First-principles data

crystal, case, method, remark, result
BHN(C(CH3)(NCH3))(CH3)* on Ru(0001), -, RPBE//rev-vdW-DF2, the same calculation in rev-vdW-DF2 missed its lab check, "formation energy (gas-phase reference states: BH3, NH3, CH4, H2) 3.06 eV"
clean AlAs(110), "reaction InCl(g) → InCl* (adsorption of a growth species), 1.36 nm² cell", r²SCAN+rVV10, -, "change in the cell's outward dipole (with the molecule adsorbed, from the slab before adsorption) 0.12 e Å"